DFT results

Task: estimate the LAK on r²SCAN geometries result for an O atom (bonded to 1 In and 2 Ga; to 1 In, 1 Ga and 1 Zn without the defect; 2.35 Å from the defect) at an O vacancy holding two H (charge +2; as one H on metal and a hydroxyl; the missing O was bonded to 2 In and 2 Zn; nearest metals Zn at 1.7 Å, Zn at 1.9 Å, In at 2.9 Å, In at 3.4 Å and Ga at 3.5 Å) in amorphous InGaZnO4 (cooled at 270 K/ps) (remark: such values missed their lab check; a learned potential made the glass; includes a lasting rearrangement of the glass).
Answer: ¹⁷O C_Q 5.22 MHz